Calculations on LaYO3 [P3m1] (at 7.5 GPa) with PET-OMat-S (machine-learned potential) yield a lowest optical phonon at the zone centre (negative if imaginary) of 123.8 cm⁻¹.
With PBEsol, we obtain for a sheet of H2CdO2 a lowest optical phonon at the zone centre (negative if imaginary) of 220.3 cm⁻¹.
With r2SCAN, we obtain for SnSb (tin antimonide) [P6/mmm] (under an applied pressure of 3 GPa) a lowest optical phonon at the zone centre (negative if imaginary) of 30.42 cm⁻¹.
With PET-MAD-S 1.6 (machine-learned potential), we obtain for CdHg3S4 [P3m1] a lowest optical phonon at the zone centre (negative if imaginary) of 18.87 cm⁻¹.